{"formula": "MgO", "sg": "Fm-3m", "case": "vacancy of O, charge +1, spin 1/2, about Oh symmetry, nucleus: Mg with 5 O at 2.01 to 2.09 Å, with the most spin, mean of 6 alike", "xc": "HSE06", "remark": "the isotropic part lacks core polarization", "principal ²⁵Mg hyperfine value (smallest in size) [MHz]": -8.91, "principal ²⁵Mg hyperfine value (middle in size) [MHz]": -8.91, "principal ²⁵Mg hyperfine value (largest in size) [MHz]": -13.0}